Relaxed structures from a DFT study of these cases:
- bis(ethylcyclopentadienyl)ruthenium adsorbed on a full inhibitor layer of (dimethylamino)trimethylsilane (bound by SiMe3(NMe2) + H* → SiC3H9* + C2H7N; 2.3 per nm²) on hydroxylated rutile SnO2(110), with 4.7 terminal OH and 4.7 bridging OH per nm²
- the reaction O-[C3H9Si]* + Ru(EtCp)2 → O-Ru(EtCp)* + [C3H9Si]EtCp (Ru(EtCp)2 = bis(ethylcyclopentadienyl)ruthenium) at a full inhibitor layer of (dimethylamino)trimethylsilane (bound by SiMe3(NMe2) + H* → SiC3H9* + C2H7N; 2.3 per nm²) on hydroxylated rutile SnO2(110), with 4.7 terminal OH and 4.7 bridging OH per nm²
- the reaction O-H* + Ru(EtCp)2 → O-Ru(EtCp)* + EtCpH (Ru(EtCp)2 = bis(ethylcyclopentadienyl)ruthenium) at a full inhibitor layer of (dimethylamino)trimethylsilane (bound by SiMe3(NMe2) + H* → SiC3H9* + C2H7N; 2.3 per nm²) on hydroxylated rutile SnO2(110), with 4.7 terminal OH and 4.7 bridging OH per nm²
- bis(ethylcyclopentadienyl)ruthenium adsorbed on a full inhibitor layer of (dimethylamino)trimethylsilane (bound by SiMe3(NMe2) + H* → SiC3H9* + C2H7N; 2.3 per nm²), less one molecule per cell, on hydroxylated rutile SnO2(110), with 4.7 terminal OH and 4.7 bridging OH per nm²
- the reaction O-H* + Ru(EtCp)2 → O-Ru(EtCp)* + EtCpH (Ru(EtCp)2 = bis(ethylcyclopentadienyl)ruthenium) at a full inhibitor layer of (dimethylamino)trimethylsilane (bound by SiMe3(NMe2) + H* → SiC3H9* + C2H7N; 2.3 per nm²), less one molecule per cell, on hydroxylated rutile SnO2(110), with 4.7 terminal OH and 4.7 bridging OH per nm²
- the reaction O-[C3H9Si]* + Ru(EtCp)2 → O-Ru(EtCp)* + [C3H9Si]EtCp (Ru(EtCp)2 = bis(ethylcyclopentadienyl)ruthenium) at a full inhibitor layer of (dimethylamino)trimethylsilane (bound by SiMe3(NMe2) + H* → SiC3H9* + C2H7N; 2.3 per nm²), less one molecule per cell, on hydroxylated rutile SnO2(110), with 4.7 terminal OH and 4.7 bridging OH per nm²

They can include metastable forms and reference structures, such as a clean host or a free molecule. Learned potentials proposed many of the starting structures, and made any amorphous part.

A slab (C6H40O108Si2Sn48), relaxed in r2SCAN+rVV10 with the first 90 atoms held:
204
Lattice="11.7086 0 0 4.0184 10.9974 0 0 0 32.5" pbc="T T F"
H 0.828 0.143 6.004
H 3.453 1.976 6.006
H 6.062 3.806 6
H 8.692 5.643 6.003
H 11.317 7.475 6.007
H 13.927 9.304 6.001
O 2.922 1.295 6.444
O 5.537 3.125 6.444
O 8.164 4.962 6.444
O 10.786 6.794 6.445
O 13.402 8.622 6.445
O 4.319 10.459 6.444
H 6.565 1.755 6.693
H 9.187 3.588 6.692
H 11.807 5.422 6.694
H 2.718 7.256 6.695
H 5.341 9.089 6.694
H 7.963 10.921 6.693
O 7.095 1.01 7.107
O 9.716 2.843 7.107
O 12.337 4.676 7.109
O 3.249 6.51 7.108
O 5.871 8.343 7.108
O 8.492 10.176 7.108
O 9.669 0.12 8.24
O 12.29 1.953 8.241
O 3.202 3.786 8.242
O 5.824 5.619 8.24
O 8.445 7.452 8.241
O 11.066 9.284 8.242
Sn 2.659 1.777 8.392
Sn 5.279 3.61 8.392
Sn 7.901 5.443 8.391
Sn 10.522 7.275 8.392
Sn 13.143 9.109 8.392
Sn 4.056 10.942 8.392
Sn 8.5 1.793 8.464
Sn 11.122 3.626 8.466
Sn 2.034 5.459 8.466
Sn 4.655 7.292 8.465
Sn 7.277 9.125 8.466
Sn 9.898 10.958 8.466
O 4.719 1.633 8.638
O 7.339 3.466 8.635
O 9.961 5.299 8.638
O 12.582 7.132 8.639
O 3.494 8.965 8.635
O 6.116 10.798 8.637
O 7.262 0.776 9.745
O 9.883 2.609 9.745
O 12.504 4.442 9.746
O 3.417 6.274 9.745
O 6.038 8.107 9.745
O 8.659 9.94 9.746
O 11.658 0.071 10.449
O 2.571 1.904 10.45
O 5.192 3.738 10.449
O 7.813 5.571 10.449
O 10.434 7.403 10.45
O 13.055 9.236 10.45
Sn 1.314 0.911 11.747
O 5.114 1.058 11.712
Sn 3.936 2.744 11.747
O 7.735 2.891 11.712
Sn 6.556 4.577 11.747
O 10.356 4.724 11.713
Sn 9.178 6.41 11.747
O 12.977 6.557 11.713
Sn 11.799 8.243 11.747
O 3.89 8.39 11.713
Sn 14.42 10.076 11.748
O 6.511 10.223 11.714
Sn 7.173 0.905 11.802
Sn 9.794 2.737 11.802
Sn 12.415 4.57 11.802
Sn 3.328 6.403 11.802
Sn 5.949 8.236 11.802
Sn 8.57 10.069 11.803
O 9.226 0.759 11.857
O 11.847 2.592 11.857
O 2.76 4.425 11.858
O 5.381 6.258 11.858
O 8.002 8.091 11.858
O 10.623 9.924 11.857
O 2.657 1.782 13.054
O 5.278 3.615 13.054
O 7.899 5.448 13.054
O 10.52 7.281 13.055
O 13.141 9.114 13.055
O 4.054 10.947 13.054
O 9.743 2.81 13.85
O 12.36 4.64 13.848
O 3.278 6.477 13.844
O 5.901 8.311 13.849
O 7.122 0.975 13.852
O 8.52 10.142 13.85
O 9.643 0.166 15.045
O 12.262 1.998 15.042
O 3.175 3.83 15.044
O 5.798 5.666 15.044
O 8.417 7.495 15.043
O 11.037 9.331 15.047
Sn 11.695 0.02 15.099
Sn 2.606 1.853 15.1
Sn 5.229 3.686 15.097
Sn 7.85 5.518 15.102
Sn 13.706 5.511 15.146
Sn 10.469 7.352 15.099
Sn 13.091 9.186 15.097
Sn 5.84 0.013 15.163
O 4.664 1.699 15.19
Sn 8.468 1.847 15.158
O 7.289 3.533 15.193
Sn 11.082 3.676 15.16
O 9.908 5.365 15.193
O 12.529 7.198 15.19
Sn 4.622 7.348 15.152
O 3.442 9.031 15.186
Sn 7.246 9.179 15.158
O 6.064 10.864 15.197
O 12.455 4.512 16.447
O 3.37 6.34 16.438
O 7.211 0.856 16.454
O 9.832 2.681 16.466
O 5.988 8.189 16.455
O 8.606 10.006 16.464
O 12.996 9.325 17.149
O 11.611 0.15 17.156
O 2.509 1.98 17.158
O 5.15 3.807 17.15
O 7.761 5.648 17.162
O 10.376 7.48 17.155
O 5.045 1.112 18.225
O 12.928 6.624 18.238
O 3.826 8.452 18.221
O 7.699 2.964 18.292
O 10.306 4.785 18.264
O 6.474 10.287 18.316
Sn 1.281 0.96 18.441
Sn 3.904 2.794 18.424
Sn 6.521 4.628 18.44
Sn 9.145 6.459 18.438
Sn 11.767 8.295 18.423
Sn 14.384 10.129 18.43
Sn 7.115 0.986 18.502
Sn 9.748 2.807 18.541
Sn 12.367 4.646 18.496
Sn 3.275 6.477 18.489
Sn 5.89 8.309 18.509
Sn 8.524 10.135 18.539
O 2.735 4.469 18.648
O 9.192 0.803 18.671
O 11.827 2.637 18.687
O 5.351 6.299 18.651
O 7.969 8.132 18.686
O 10.599 9.966 18.667
O 2.685 1.758 19.8
O 5.303 3.574 19.785
O 7.926 5.415 19.8
O 10.567 7.236 19.785
O 13.17 9.073 19.785
O 4.092 10.892 19.784
H 3.213 1.026 20.22
H 5.837 2.804 20.176
H 8.448 4.68 20.225
H 11.112 6.489 20.186
H 13.703 8.327 20.196
H 4.613 10.113 20.176
O 6.733 1.453 20.427
O 12.158 5.187 20.437
O 3.024 6.971 20.44
O 5.485 8.741 20.441
O 9.521 3.283 20.477
O 8.332 10.637 20.485
H 6.097 0.8 20.76
H 4.865 8.077 20.785
H 11.697 4.5 20.936
H 2.494 6.292 20.883
H 8.68 0.406 21.508
H 7.444 7.747 21.589
H 10.432 0.383 21.773
H 9.207 7.798 21.756
Si 9.544 2.675 22.019
Si 8.251 10.053 22.041
C 9.489 0.818 22.108
C 8.267 8.197 22.143
H 12.019 2.846 22.298
H 5.818 10.453 22.307
H 7.16 3.171 22.435
H 10.685 10.303 22.544
H 2.729 0.889 22.776
C 11.142 3.207 22.846
C 6.722 10.794 22.814
C 8.102 3.461 22.904
H 8.17 4.553 22.884
H 5.797 0.775 22.998
H 11.231 4.289 22.978
C 9.751 10.682 22.969
H 9.329 0.513 23.147
H 8.181 7.893 23.191
H 11.196 2.762 23.844
H 6.642 10.507 23.866
H 8.065 3.151 23.952
H 9.703 10.334 24.005

A slab (C20H58O108RuSi2Sn48), relaxed in r2SCAN+rVV10 with the first 90 atoms held:
237
Lattice="11.7086 0 0 4.0184 10.9974 0 0 0 35" pbc="T T F"
H 0.828 0.143 6.003
H 3.453 1.976 6.006
H 6.062 3.806 6
H 8.692 5.643 6.003
H 11.317 7.475 6.007
H 13.927 9.304 6.001
O 2.922 1.295 6.444
O 5.537 3.125 6.444
O 8.164 4.962 6.444
O 10.786 6.794 6.445
O 13.402 8.622 6.445
O 4.319 10.459 6.444
H 6.565 1.755 6.693
H 9.187 3.588 6.692
H 11.807 5.422 6.694
H 2.718 7.256 6.695
H 5.341 9.089 6.694
H 7.963 10.921 6.693
O 7.095 1.01 7.107
O 9.716 2.843 7.107
O 12.337 4.676 7.109
O 3.249 6.51 7.108
O 5.871 8.343 7.108
O 8.492 10.176 7.108
O 9.669 0.12 8.24
O 12.29 1.953 8.241
O 3.202 3.786 8.242
O 5.824 5.619 8.24
O 8.445 7.452 8.241
O 11.066 9.284 8.242
Sn 2.659 1.777 8.392
Sn 5.279 3.61 8.392
Sn 7.901 5.443 8.391
Sn 10.522 7.275 8.392
Sn 13.143 9.109 8.392
Sn 4.056 10.942 8.392
Sn 8.5 1.793 8.464
Sn 11.122 3.626 8.466
Sn 2.034 5.459 8.466
Sn 4.655 7.292 8.465
Sn 7.277 9.125 8.466
Sn 9.898 10.958 8.466
O 4.719 1.633 8.638
O 7.339 3.466 8.635
O 9.961 5.299 8.638
O 12.582 7.132 8.639
O 3.494 8.965 8.635
O 6.116 10.798 8.637
O 7.262 0.776 9.745
O 9.883 2.609 9.745
O 12.504 4.442 9.746
O 3.417 6.274 9.745
O 6.038 8.107 9.745
O 8.659 9.94 9.746
O 11.658 0.071 10.449
O 2.571 1.904 10.45
O 5.192 3.738 10.449
O 7.813 5.571 10.449
O 10.434 7.403 10.45
O 13.055 9.236 10.45
Sn 1.314 0.911 11.747
O 5.114 1.058 11.712
Sn 3.936 2.744 11.747
O 7.735 2.891 11.712
Sn 6.556 4.577 11.747
O 10.356 4.724 11.713
Sn 9.178 6.41 11.747
O 12.977 6.557 11.713
Sn 11.799 8.243 11.747
O 3.89 8.39 11.713
Sn 14.42 10.076 11.748
O 6.511 10.223 11.714
Sn 7.173 0.905 11.802
Sn 9.794 2.737 11.802
Sn 12.415 4.57 11.802
Sn 3.328 6.403 11.802
Sn 5.949 8.236 11.802
Sn 8.57 10.069 11.802
O 9.226 0.759 11.857
O 11.847 2.592 11.857
O 2.76 4.425 11.857
O 5.381 6.258 11.858
O 8.002 8.091 11.858
O 10.623 9.924 11.857
O 2.657 1.782 13.054
O 5.278 3.615 13.054
O 7.899 5.448 13.054
O 10.52 7.281 13.055
O 13.141 9.114 13.055
O 4.054 10.947 13.054
O 9.743 2.812 13.848
O 7.119 0.976 13.852
O 12.365 4.644 13.851
O 3.279 6.476 13.852
O 5.896 8.307 13.853
O 8.519 10.144 13.851
O 9.64 0.166 15.045
O 12.262 1.999 15.045
O 3.176 3.829 15.049
O 8.419 7.496 15.047
O 11.036 9.332 15.046
Sn 11.694 0.021 15.096
Sn 2.606 1.853 15.097
Sn 5.229 3.687 15.096
Sn 7.849 5.52 15.099
O 5.797 5.666 15.05
Sn 10.471 7.353 15.1
Sn 13.09 9.185 15.097
Sn 5.84 0.013 15.164
O 4.665 1.699 15.196
Sn 8.466 1.846 15.15
O 7.289 3.534 15.202
Sn 11.085 3.68 15.154
O 9.907 5.366 15.198
Sn 13.712 5.514 15.156
O 12.53 7.199 15.198
Sn 4.617 7.346 15.166
O 3.44 9.032 15.191
Sn 7.244 9.178 15.152
O 6.063 10.863 15.203
O 7.207 0.863 16.46
O 9.83 2.678 16.456
O 12.454 4.518 16.452
O 3.37 6.336 16.468
O 5.997 8.183 16.458
O 8.606 10.005 16.465
O 11.606 0.154 17.153
O 2.512 1.984 17.159
O 5.148 3.811 17.154
O 7.753 5.657 17.166
O 10.381 7.486 17.161
O 12.988 9.325 17.151
O 5.042 1.112 18.242
O 10.29 4.783 18.244
O 3.835 8.46 18.196
O 7.704 2.966 18.321
O 12.929 6.627 18.278
O 6.478 10.295 18.318
Sn 1.278 0.964 18.431
Sn 3.9 2.798 18.425
Sn 6.521 4.631 18.436
Sn 9.145 6.464 18.434
Sn 11.769 8.3 18.439
Sn 14.381 10.126 18.423
Sn 7.114 0.987 18.506
Sn 9.754 2.802 18.515
Sn 12.362 4.651 18.497
Sn 3.273 6.484 18.539
Sn 5.889 8.315 18.504
Sn 8.525 10.134 18.533
O 9.189 0.804 18.679
O 11.826 2.635 18.663
O 2.726 4.466 18.69
O 5.359 6.304 18.706
O 7.967 8.134 18.701
O 10.596 9.969 18.683
O 2.675 1.762 19.809
O 5.309 3.569 19.782
O 7.929 5.415 19.815
O 10.558 7.235 19.798
O 13.177 9.079 19.792
O 4.09 10.903 19.786
H 3.199 1.032 20.227
H 5.839 2.795 20.174
H 8.453 4.685 20.231
H 11.1 6.467 20.174
H 13.747 8.309 20.162
H 4.628 10.117 20.154
O 6.704 1.44 20.441
O 12.013 5.094 20.439
O 2.988 7.087 20.45
O 5.481 8.784 20.439
O 9.599 3.259 20.478
O 8.335 10.612 20.497
H 6.032 0.799 20.727
H 11.357 4.445 20.739
H 4.804 8.156 20.751
H 2.849 4.535 21.218
H 10.197 0.206 21.501
H 8.449 0.471 21.594
H 5.268 5.587 21.551
H 8.992 7.693 21.659
H 7.225 7.774 21.686
C 9.409 0.739 22.031
H 12.16 2.457 22.041
Si 9.689 2.57 21.974
Si 8.224 10.016 22.034
C 8.134 8.159 22.147
C 3.365 4.653 22.165
H 5.831 10.605 22.239
C 4.613 5.267 22.356
H 11.542 6.336 22.436
Ru 3.133 6.884 22.38
H 7.407 3.097 22.516
H 10.664 10.183 22.512
H 3.698 9.752 22.634
C 11.389 2.877 22.696
H 12.847 8.998 22.716
H 11.622 3.933 22.847
C 6.731 10.827 22.816
H 2.835 0.916 22.852
H 8.413 4.503 22.905
H 5.826 0.662 23.021
C 8.354 3.413 22.962
C 9.751 10.571 22.975
H 9.42 0.422 23.078
H 8.149 7.859 23.201
C 3.298 8.92 23.193
C 3.056 3.853 23.345
H 10.881 7.737 23.289
C 13.658 8.526 23.251
C 11.206 6.702 23.409
H 2.134 3.306 23.472
H 6.067 4.162 23.47
H 11.471 2.374 23.665
C 5.174 4.765 23.663
H 10.335 6.119 23.712
H 6.571 10.476 23.841
H 8.35 3.119 24.015
C 4.075 7.971 23.952
H 9.718 10.198 24.003
C 13.567 7.319 24.054
H 5.147 8.004 24.082
C 4.079 3.903 24.225
H 5.507 5.548 24.354
C 12.323 6.585 24.435
C 3.169 7.038 24.538
H 12.584 5.535 24.603
H 3.425 6.195 25.161
H 2.732 1.67 25.258
H 11.981 6.976 25.403
H 5.064 2.589 25.558
C 4.185 3.249 25.559
C 2.949 2.464 25.974
H 2.073 3.114 26.025
H 4.414 4.012 26.316
H 3.087 2.006 26.955

A slab (C13H48O108RuSi2Sn48), relaxed in r2SCAN+rVV10 with the first 90 atoms held:
220
Lattice="11.7086 0 0 4.0184 10.9974 0 0 0 35" pbc="T T F"
H 0.828 0.143 6.003
H 3.453 1.976 6.006
H 6.062 3.806 6
H 8.692 5.643 6.003
H 11.317 7.475 6.007
H 13.927 9.304 6.001
O 2.922 1.295 6.444
O 5.537 3.125 6.444
O 8.164 4.962 6.444
O 10.786 6.794 6.445
O 13.402 8.622 6.445
O 4.319 10.459 6.444
H 6.565 1.755 6.693
H 9.187 3.588 6.692
H 11.807 5.422 6.694
H 2.718 7.256 6.695
H 5.341 9.089 6.694
H 7.963 10.921 6.693
O 7.095 1.01 7.107
O 9.716 2.843 7.107
O 12.337 4.676 7.109
O 3.249 6.51 7.108
O 5.871 8.343 7.108
O 8.492 10.176 7.108
O 9.669 0.12 8.24
O 12.29 1.953 8.241
O 3.202 3.786 8.242
O 5.824 5.619 8.24
O 8.445 7.452 8.241
O 11.066 9.284 8.242
Sn 2.659 1.777 8.392
Sn 5.279 3.61 8.392
Sn 7.901 5.443 8.391
Sn 10.522 7.275 8.392
Sn 13.143 9.109 8.392
Sn 4.056 10.942 8.392
Sn 8.5 1.793 8.464
Sn 11.122 3.626 8.466
Sn 2.034 5.459 8.466
Sn 4.655 7.292 8.465
Sn 7.277 9.125 8.466
Sn 9.898 10.958 8.466
O 4.719 1.633 8.638
O 7.339 3.466 8.635
O 9.961 5.299 8.638
O 12.582 7.132 8.639
O 3.494 8.965 8.635
O 6.116 10.798 8.637
O 7.262 0.776 9.745
O 9.883 2.609 9.745
O 12.504 4.442 9.746
O 3.417 6.274 9.745
O 6.038 8.107 9.745
O 8.659 9.94 9.746
O 11.658 0.071 10.449
O 2.571 1.904 10.45
O 5.192 3.738 10.449
O 7.813 5.571 10.449
O 10.434 7.403 10.45
O 13.055 9.236 10.45
Sn 1.314 0.911 11.747
O 5.114 1.058 11.712
Sn 3.936 2.744 11.747
O 7.735 2.891 11.712
Sn 6.556 4.577 11.747
O 10.356 4.724 11.713
Sn 9.178 6.41 11.747
O 12.977 6.557 11.713
Sn 11.799 8.243 11.747
O 3.89 8.39 11.713
Sn 14.42 10.076 11.748
O 6.511 10.223 11.714
Sn 7.173 0.905 11.802
Sn 9.794 2.737 11.802
Sn 12.415 4.57 11.802
Sn 3.328 6.403 11.802
Sn 5.949 8.236 11.802
Sn 8.57 10.069 11.802
O 9.226 0.759 11.857
O 11.847 2.592 11.857
O 2.76 4.425 11.857
O 5.381 6.258 11.858
O 8.002 8.091 11.858
O 10.623 9.924 11.857
O 2.657 1.782 13.054
O 5.278 3.615 13.054
O 7.899 5.448 13.054
O 10.52 7.281 13.055
O 13.141 9.114 13.055
O 4.054 10.947 13.054
O 9.746 2.807 13.849
O 12.364 4.639 13.85
O 3.278 6.475 13.848
O 7.123 0.972 13.852
O 5.9 8.307 13.85
O 8.522 10.139 13.851
O 12.262 1.998 15.05
O 5.798 5.665 15.048
O 8.416 7.495 15.049
Sn 11.696 0.019 15.098
O 9.642 0.162 15.052
Sn 2.607 1.85 15.098
Sn 5.23 3.684 15.097
O 3.176 3.829 15.051
Sn 7.85 5.517 15.099
Sn 10.47 7.351 15.096
Sn 13.093 9.183 15.101
O 11.041 9.33 15.054
Sn 5.842 0.012 15.162
O 4.666 1.698 15.19
Sn 8.469 1.845 15.153
O 7.289 3.531 15.193
Sn 11.084 3.678 15.162
O 9.908 5.364 15.187
Sn 13.709 5.51 15.15
O 12.531 7.198 15.197
Sn 4.622 7.346 15.154
O 3.442 9.03 15.195
Sn 7.244 9.178 15.156
O 6.064 10.862 15.192
O 3.365 6.35 16.449
O 7.211 0.859 16.457
O 9.831 2.675 16.46
O 12.447 4.529 16.454
O 5.977 8.199 16.459
O 8.606 10.006 16.461
O 11.617 0.138 17.158
O 2.517 1.967 17.155
O 5.155 3.802 17.153
O 7.764 5.641 17.158
O 10.385 7.47 17.152
O 13.006 9.31 17.167
O 5.046 1.108 18.236
O 10.296 4.778 18.236
O 7.704 2.96 18.311
O 12.943 6.633 18.309
O 3.821 8.448 18.288
O 6.48 10.29 18.31
Sn 1.284 0.96 18.437
Sn 3.904 2.789 18.423
Sn 6.526 4.625 18.439
Sn 9.147 6.455 18.43
Sn 11.762 8.288 18.429
Sn 14.389 10.13 18.435
Sn 7.118 0.981 18.504
Sn 9.753 2.805 18.528
Sn 12.365 4.647 18.508
Sn 3.29 6.452 18.503
Sn 5.895 8.311 18.514
Sn 8.527 10.13 18.53
O 2.72 4.445 18.615
O 5.377 6.304 18.641
O 9.198 0.805 18.673
O 11.826 2.63 18.669
O 7.974 8.128 18.678
O 10.597 9.962 18.655
O 2.684 1.75 19.805
O 5.301 3.576 19.785
O 7.93 5.415 19.804
O 10.561 7.228 19.788
O 13.107 9.159 19.804
O 4.094 10.9 19.797
H 3.206 1.02 20.227
H 5.832 2.808 20.178
H 8.453 4.686 20.229
H 11.103 6.451 20.166
H 4.636 10.124 20.174
O 6.72 1.435 20.432
O 11.995 5.118 20.437
H 13.552 8.537 20.418
O 5.57 8.82 20.447
O 9.568 3.282 20.481
O 3.149 6.654 20.495
O 8.359 10.598 20.491
H 6.057 0.79 20.73
H 11.366 4.459 20.767
H 5.002 8.164 20.89
H 10.255 0.322 21.619
H 8.49 0.486 21.644
H 7.35 7.711 21.652
H 9.118 7.679 21.696
Si 9.611 2.665 22.016
Si 8.305 9.986 22.029
C 9.416 0.819 22.108
C 8.228 8.128 22.142
H 12.091 2.606 22.203
Ru 3.088 7.188 22.237
H 5.931 10.592 22.308
H 10.756 10.075 22.409
H 7.276 3.279 22.521
H 11.594 6.596 22.544
C 11.277 3.049 22.786
H 2.955 0.892 22.905
C 8.248 3.538 22.948
H 11.485 4.116 22.884
H 8.36 4.626 22.892
H 3.843 9.859 22.913
C 9.88 10.499 22.909
C 6.847 10.804 22.864
H 6.004 0.584 22.963
H 9.409 0.523 23.162
H 8.211 7.838 23.198
H 12.973 9.154 23.221
C 3.487 8.939 23.352
C 13.825 8.566 23.529
C 11.357 6.786 23.593
H 11.043 7.827 23.688
H 11.319 2.612 23.789
H 5.378 7.828 23.817
C 4.299 7.868 23.845
H 10.505 6.162 23.869
H 9.87 10.12 23.936
H 6.713 10.448 23.889
H 8.238 3.257 24.004
C 13.781 7.268 24.133
C 3.424 6.847 24.325
H 12.808 5.415 24.42
C 12.56 6.479 24.477
H 3.726 5.883 24.706
H 12.309 6.679 25.526

A slab (C20H58O108RuSi2Sn48), relaxed in r2SCAN+rVV10 with the first 90 atoms held:
237
Lattice="11.7086 0 0 4.0184 10.9974 0 0 0 35" pbc="T T F"
H 0.828 0.143 6.003
H 3.453 1.976 6.006
H 6.062 3.806 6
H 8.692 5.643 6.003
H 11.317 7.475 6.007
H 13.927 9.304 6.001
O 2.922 1.295 6.444
O 5.537 3.125 6.444
O 8.164 4.962 6.444
O 10.786 6.794 6.445
O 13.402 8.622 6.445
O 4.319 10.459 6.444
H 6.565 1.755 6.693
H 9.187 3.588 6.692
H 11.807 5.422 6.694
H 2.718 7.256 6.695
H 5.341 9.089 6.694
H 7.963 10.921 6.693
O 7.095 1.01 7.107
O 9.716 2.843 7.107
O 12.337 4.676 7.109
O 3.249 6.51 7.108
O 5.871 8.343 7.108
O 8.492 10.176 7.108
O 9.669 0.12 8.24
O 12.29 1.953 8.241
O 3.202 3.786 8.242
O 5.824 5.619 8.24
O 8.445 7.452 8.241
O 11.066 9.284 8.242
Sn 2.659 1.777 8.392
Sn 5.279 3.61 8.392
Sn 7.901 5.443 8.391
Sn 10.522 7.275 8.392
Sn 13.143 9.109 8.392
Sn 4.056 10.942 8.392
Sn 8.5 1.793 8.464
Sn 11.122 3.626 8.466
Sn 2.034 5.459 8.466
Sn 4.655 7.292 8.465
Sn 7.277 9.125 8.466
Sn 9.898 10.958 8.466
O 4.719 1.633 8.638
O 7.339 3.466 8.635
O 9.961 5.299 8.638
O 12.582 7.132 8.639
O 3.494 8.965 8.635
O 6.116 10.798 8.637
O 7.262 0.776 9.745
O 9.883 2.609 9.745
O 12.504 4.442 9.746
O 3.417 6.274 9.745
O 6.038 8.107 9.745
O 8.659 9.94 9.746
O 11.658 0.071 10.449
O 2.571 1.904 10.45
O 5.192 3.738 10.449
O 7.813 5.571 10.449
O 10.434 7.403 10.45
O 13.055 9.236 10.45
Sn 1.314 0.911 11.747
O 5.114 1.058 11.712
Sn 3.936 2.744 11.747
O 7.735 2.891 11.712
Sn 6.556 4.577 11.747
O 10.356 4.724 11.713
Sn 9.178 6.41 11.747
O 12.977 6.557 11.713
Sn 11.799 8.243 11.747
O 3.89 8.39 11.713
Sn 14.42 10.076 11.748
O 6.511 10.223 11.714
Sn 7.173 0.905 11.802
Sn 9.794 2.737 11.802
Sn 12.415 4.57 11.802
Sn 3.328 6.403 11.802
Sn 5.949 8.236 11.802
Sn 8.57 10.069 11.802
O 9.226 0.759 11.857
O 11.847 2.592 11.857
O 2.76 4.425 11.857
O 5.381 6.258 11.858
O 8.002 8.091 11.858
O 10.623 9.924 11.857
O 2.657 1.782 13.054
O 5.278 3.615 13.054
O 7.899 5.448 13.054
O 10.52 7.281 13.055
O 13.141 9.114 13.055
O 4.054 10.947 13.054
O 7.12 0.963 13.847
O 9.741 2.816 13.843
O 12.358 4.645 13.847
O 3.277 6.48 13.841
O 5.914 8.304 13.847
O 8.527 10.129 13.858
O 12.262 2.004 15.032
O 3.17 3.831 15.036
Sn 11.704 0.027 15.118
O 9.651 0.17 15.053
Sn 2.607 1.848 15.109
Sn 8.466 1.847 15.134
Sn 5.22 3.679 15.107
Sn 7.845 5.513 15.092
Sn 13.708 5.511 15.136
O 5.79 5.658 15.054
Sn 10.474 7.348 15.095
Sn 4.625 7.351 15.139
O 8.42 7.491 15.059
Sn 13.099 9.188 15.092
O 11.042 9.328 15.059
Sn 5.838 0.006 15.173
O 4.666 1.695 15.184
O 7.28 3.527 15.189
Sn 11.084 3.676 15.153
O 9.907 5.36 15.187
O 12.535 7.198 15.186
O 3.45 9.038 15.185
Sn 7.249 9.178 15.176
O 6.066 10.86 15.185
O 7.22 0.868 16.438
O 9.824 2.683 16.449
O 3.358 6.353 16.431
O 5.976 8.182 16.445
O 12.449 4.526 16.451
O 8.597 10.026 16.491
O 7.759 5.603 17.143
O 10.405 7.448 17.146
O 13.04 9.309 17.142
O 11.645 0.186 17.189
O 2.511 1.976 17.154
O 5.112 3.782 17.173
O 3.84 8.461 18.225
O 5.085 1.128 18.277
O 7.707 2.96 18.306
O 10.288 4.782 18.278
O 12.925 6.627 18.302
O 6.448 10.273 18.327
Sn 6.502 4.614 18.408
Sn 9.132 6.458 18.402
Sn 11.776 8.306 18.409
Sn 14.41 10.147 18.412
Sn 1.334 0.988 18.538
Sn 7.123 0.965 18.476
Sn 3.868 2.754 18.488
Sn 9.747 2.806 18.508
Sn 12.368 4.639 18.493
Sn 3.277 6.493 18.468
Sn 5.899 8.3 18.502
O 7.941 8.074 18.586
O 10.653 9.968 18.571
Sn 8.519 10.142 18.585
O 9.206 0.813 18.708
O 11.794 2.644 18.689
O 2.734 4.506 18.691
O 5.338 6.283 18.651
O 2.672 1.819 19.834
O 5.339 3.556 19.81
O 7.902 5.415 19.794
O 10.535 7.26 19.782
O 13.177 9.109 19.785
O 4.081 10.885 19.838
H 5.873 2.785 20.168
H 8.428 4.679 20.19
H 11.065 6.504 20.167
H 13.73 8.367 20.172
H 4.601 10.103 20.198
O 6.748 1.35 20.436
O 3.067 7.072 20.427
O 9.529 3.266 20.514
O 12.011 5.067 20.454
O 5.508 8.659 20.469
H 11.317 4.438 20.709
H 4.822 8.02 20.729
C 8.496 10.115 20.717
H 7.578 1.398 20.916
H 2.578 6.403 20.921
H 9.127 9.283 21.027
H 7.468 9.944 21.027
H 4.888 0.057 21.075
H 2.772 3.906 21.063
H 3.157 1.686 21.705
H 8.855 0.269 21.778
H 10.571 0.581 21.772
C 3.072 4.493 21.921
H 5.303 4.26 21.965
Si 9.434 2.742 22.057
C 9.63 0.89 22.235
C 4.415 4.659 22.419
H 5.697 9.801 22.367
H 6.945 2.764 22.463
H 7.655 4.38 22.607
H 12.832 5.283 22.619
O 3.419 1.685 22.664
H 11.781 3.25 22.765
C 7.817 3.318 22.819
C 2.186 5.197 22.769
H 0.773 0.171 23.03
H 10.71 4.636 23.023
C 10.778 3.545 23.083
C 5.6 10.463 23.233
H 9.667 0.63 23.3
H 13.34 8.145 23.348
H 8.43 9.224 23.319
H 9.543 10.577 23.432
Si 3.161 0.339 23.644
C 4.337 5.454 23.581
H 3.313 8.457 23.75
C 2.959 5.784 23.823
C 8.618 10.164 23.836
H 7.866 3.203 23.905
Ru 3.194 3.607 23.897
H 10.658 3.268 24.135
H 5.302 9.848 24.089
H 5.172 5.76 24.196
C 14.061 8.153 24.168
H 5.886 1.608 24.669
H 0.813 2.031 24.758
C 14.156 6.767 24.821
H 13.746 8.906 24.893
H 8.774 9.95 24.897
C 1.804 2.295 25.097
C 2.939 1.307 25.248
H 13.167 6.466 25.176
C 4.065 2.293 25.536
C 5.504 1.895 25.654
H 6.365 3.884 25.67
H 3.112 6.802 25.69
C 2.106 3.493 25.767
C 3.513 3.488 26.044
H 13.127 4.29 26.006
H 2.786 0.609 26.094
H 5.557 0.983 26.262
H 7.438 2.629 26.285
C 6.4 2.965 26.26
H 4.056 4.29 26.523
H 6.101 3.202 27.283
